Simulation summary

Calculations on Sn occupying Ti sites at the (131) twin plane in C54 TiSi2 (1.37 solute atoms per nm², with a the shortest axis and c the longest) with RPBE (remark: not checked against measurements) yield a segregation energy from the same sort of site in bulk TiSi2 (negative if bound) (most stable site) of -0.49 eV.